stack of α-In2Se3 (fourfold side down), α-In2Se3 (fourfold side up) and α-In2Se3 (fourfold side down) (bottom to top) in AbBcA CbAaC BcCaB stacking, stacking listed bottom to top, anions in uppercase by r²SCAN+rVV10 (remark: not checked against measurements) -> cell parameter a (kept at the isolated-layer value) 4.028 Å, magnitude of the electrostatic potential step across a lone α-In2Se3 layer on this lattice 1.364 V, interlayer E_bind (per interface) 15.65 meV/Å^2, electrostatic potential offset between vacuum plateaus (top minus bottom) -1383.2 mV, 2D sheet polarization normal to the plane (positive toward the top) -12.247 pC/m
a 6-layer stack of BN in Ab Bc Ca Ab Bc Ca stacking, sites lettered from the bottom, anions in capitals by LDA (remark: not checked against measurements) -> cell parameter a (kept at the isolated-layer value) 2.489 Å, electrostatic potential offset between vacuum plateaus (top minus bottom) 742.0 mV, 2D sheet polarization normal to the plane (positive toward the top) 6.570 pC/m
AbA-BcB-CaC-AbA-BcB-CaC stacked 6-layer WS2, stacking listed bottom to top, anions in uppercase by LDA (remark: not checked against measurements) -> cell parameter a (kept at the isolated-layer value) 3.131 Å, electrostatic potential offset between vacuum plateaus (top minus bottom) -396.4 mV, 2D sheet polarization normal to the plane (positive toward the top) -3.510 pC/m
MoS2/WS2/MoS2 trilayer with AbA BcB CaC stacking (bottom to top), stacking order: bottom → top, anions: uppercase, in-plane lattices: strained to match by r²SCAN+rVV10 (remark: not checked against measurements) -> lattice parameter 3.172 Å, isotropic in-plane strain imposed on the MoS2 layer 0.02 %, isotropic in-plane strain imposed on the WS2 layer -0.04 %, interlayer E_bind (per interface) 21.89 meV/Å^2, electrostatic potential offset between vacuum plateaus (top minus bottom) -108.9 mV, 2D sheet polarization normal to the plane (positive toward the top) -0.964 pC/m
2L MoSe2 (R-type, AbA BcB → AbA CaC sliding), stacking listed bottom to top, anions in uppercase by rev-vdW-DF2 (remark: not checked against measurements) -> cell parameter a (kept at the isolated-layer value) 3.294 Å, shift in the vacuum electrostatic potential step, Δ(V_above − V_below) 109.0 mV, 2D ferroelectric polarization (half the magnitude of the out-of-plane dipole change per area on switching) 0.483 pC/m, monolayer 2D elastic constant C11 115.6 N/m, monolayer 2D elastic constant C12 25.0 N/m
an antiparallel bilayer of HfSe2 sliding from AbC AcB to AbC BaC stacking, at +4% biaxial strain, sites lettered from the bottom, anions in capitals by rev-vdW-DF2 (remark: not checked against measurements) -> strained lattice constant a (fixed at the isolated layer's value at this strain) 3.883 Å, shift in the vacuum electrostatic potential step, Δ(V_above − V_below) -91.6 mV, 2D ferroelectric polarization (half the magnitude of the out-of-plane dipole change per area on switching) 0.405 pC/m, monolayer 2D elastic constant C11 56.4 N/m, monolayer 2D elastic constant C12 5.7 N/m
antiparallel bilayer of InSe sliding from AbbA BaaB to AbbA CbbC stacking, stacking listed bottom to top, anions in uppercase by rev-vdW-DF2 (remark: not checked against measurements) -> cell parameter a (kept at the isolated-layer value) 4.035 Å
stack of α-In2Se3-type In2S3 (fourfold side up), α-In2Se3-type In2S3 (fourfold side down) and α-In2Se3-type In2S3 (fourfold side up) (bottom to top) in AcBbA BcCaB CbAaC stacking, stacking listed bottom to top, anions in uppercase by LDA (remark: not checked against measurements) -> cell parameter a (kept at the isolated-layer value) 3.824 Å, electrostatic potential offset between vacuum plateaus (top minus bottom) 1561.7 mV, 2D sheet polarization normal to the plane (positive toward the top) 13.828 pC/m
5-layer stack of MoS2 in AbA CaC BcB CaC AcA stacking, stacking listed bottom to top, anions in uppercase by r²SCAN+rVV10 -> cell parameter a (kept at the isolated-layer value) 3.171 Å
2L WSe2 (R-type, AbA BcB → AbA CaC sliding), 1 GPa out-of-plane compression, bottom-to-top site notation, anions capitalized by rev-vdW-DF2 (remark: not checked against measurements) -> cell parameter a (kept at the isolated-layer value) 3.299 Å, shift in the vacuum electrostatic potential step, Δ(V_above − V_below) 134.4 mV, 2D ferroelectric polarization (half the magnitude of the out-of-plane dipole change per area on switching) 0.595 pC/m, monolayer 2D elastic constant C11 124.9 N/m, monolayer 2D elastic constant C12 22.6 N/m
an antiparallel bilayer of SnSe2 sliding from AbC AcB to AbC BaC stacking, at +4% biaxial strain, sites lettered from the bottom, anions in capitals by r²SCAN+rVV10 (remark: not checked against measurements) -> strained lattice constant a (fixed at the isolated layer's value at this strain) 3.968 Å, shift in the vacuum electrostatic potential step, Δ(V_above − V_below) -61.4 mV, 2D ferroelectric polarization (half the magnitude of the out-of-plane dipole change per area on switching) 0.272 pC/m, interlayer binding energy 16.34 meV/Å^2, barrier to relative in-plane translation of the layers 27.46 meV per unit cell, areal sliding energy barrier 2.014 meV/Å^2
bilayer of WSSe (Se-W-S from the bottom) on WSe2 sliding from AbA BcB to AbA CaC stacking, stacking order: bottom → top, anions: uppercase, in-plane lattices: strained to match by LDA (remark: not checked against measurements) -> lattice parameter 3.220 Å, shift in the vacuum electrostatic potential step, Δ(V_above − V_below) 115.4 mV, 2D ferroelectric polarization (half the magnitude of the out-of-plane dipole change per area on switching) 0.511 pC/m, barrier to interlayer sliding (initial stacking AbA CaC) 17.53 meV per unit cell, area-normalized sliding barrier from the AbA CaC state 1.953 meV/Å^2, sliding barrier (out of AbA BcB stacking) 17.05 meV per unit cell
bilayer of H-MoSTe (Te-Mo-S from the bottom) on WSe2 sliding from AbA BcB to AbA CaC stacking, stacking order: bottom → top, anions: uppercase, in-plane lattices: strained to match by optB86b-vdW (remark: not checked against measurements) -> lattice parameter 3.317 Å, shift in the vacuum electrostatic potential step, Δ(V_above − V_below) 71.7 mV, 2D ferroelectric polarization (half the magnitude of the out-of-plane dipole change per area on switching) 0.318 pC/m
5-layer stack of H-MoTe2 in AbA BcB AbA BcB AbA stacking, stacking listed bottom to top, anions in uppercase by optB86b-vdW (remark: not checked against measurements) -> cell parameter a (kept at the isolated-layer value) 3.518 Å, interlayer E_bind (per interface) 24.93 meV/Å^2, electrostatic potential offset between vacuum plateaus (top minus bottom) 0.0 mV, 2D sheet polarization normal to the plane (positive toward the top) 0.000 pC/m
parallel bilayer of MoSe2 on WSe2 sliding from AbA BcB to AbA CaC stacking, stacking order: bottom → top, anions: uppercase, in-plane lattices: strained to match by optB86b-vdW (remark: not checked against measurements) -> lattice parameter 3.294 Å, shift in the vacuum electrostatic potential step, Δ(V_above − V_below) 102.2 mV, 2D ferroelectric polarization (half the magnitude of the out-of-plane dipole change per area on switching) 0.452 pC/m
5-layer stack of GaSe in AbbA CaaC AbbA CaaC AbbA stacking, stacking listed bottom to top, anions in uppercase by r²SCAN+rVV10 -> cell parameter a (kept at the isolated-layer value) 3.751 Å
sliding vdW homobilayer of GaS (0° twist, initial stacking AbbA BccB, final stacking AbbA CaaC), stacking listed bottom to top, anions in uppercase by rev-vdW-DF2 (remark: not checked against measurements) -> cell parameter a (kept at the isolated-layer value) 3.600 Å, shift in the vacuum electrostatic potential step, Δ(V_above − V_below) 32.9 mV, 2D ferroelectric polarization (half the magnitude of the out-of-plane dipole change per area on switching) 0.146 pC/m, monolayer 2D elastic constant C11 85.2 N/m, monolayer 2D elastic constant C12 19.5 N/m
parallel bilayer of SnS2 sliding from AbC AbC to AbC BcA stacking, stacking listed bottom to top, anions in uppercase by optB86b-vdW (remark: not checked against measurements) -> cell parameter a (kept at the isolated-layer value) 3.669 Å